Within LAK on r²SCAN geometries, a Zn atom (bonded to 5 O; 2.70 Å from the defect) at interstitial H (charge +1; as a hydroxyl; nearest metals Ga at 2.3 Å, Zn at 2.6 Å, Zn at 2.7 Å, Ga at 2.9 Å and In at 3.1 Å) in a-InGaZnO<sub>4</sub> at a low density of 5.53 g/cm³ (remark: such values missed their lab check; a learned potential made the glass) is found to have a ⁶⁷Zn quadrupole coupling C_Q (eQV_zz/h) of -28.3 MHz.